With PBEsol, we obtain for Pt_3 on unpassivated Si(100) p(2×2) (buckled-dimer reconstruction) (lowest form found, including any reaction with the surface) (remark: the same calculation in r2SCAN+rVV10 missed its lab check; it reacts with the surface, and a lower structure may well be missing) a formation energy per atom with respect to bulk metal of -0.54 eV.
With PBEsol, we obtain for Cu3/MoS2 monolayer, freestanding, with 1 in 16 top S atoms vacant (lowest form found, unreacted with the surface) (remark: the same calculation in r2SCAN+rVV10 missed its lab check) a formation energy per atom with respect to bulk metal of 1.07 eV and an energy released per atom on forming the adsorbed cluster from free gas-phase atoms (positive if exothermic) of 3.00 eV.
With r2SCAN+rVV10, we obtain for Co_5 on F-terminated TiN(111), F filling every site of the next N layer (lowest form found, unreacted with the surface) (remark: this method missed its lab check; rests on an intact structure that is metastable against reacting with the surface; an idealized termination; the reference is hcp Co, though this method puts fcc lower) a formation energy per atom with respect to bulk metal of 2.62 eV.
With r2SCAN+rVV10, we obtain for the clean m-HfO2(-111) surface with an adsorbed Al_2 cluster (lowest form found, unreacted with the surface) (remark: this method missed its lab check) a formation energy per atom with respect to bulk metal of 1.21 eV and an energy released per atom on forming the adsorbed cluster from free gas-phase atoms (positive if exothermic) of 2.53 eV.
Calculations on a 5-atom Ru cluster on α-cristobalite SiO2(101) with 4.9 Si-CH3 per nm² (lowest form found, unreacted with the surface) with r2SCAN+rVV10 (remark: this method missed its lab check) yield a formation energy per atom with respect to bulk metal of 3.42 eV and an energy released per atom on forming the adsorbed cluster from free gas-phase atoms (positive if exothermic) of 3.25 eV.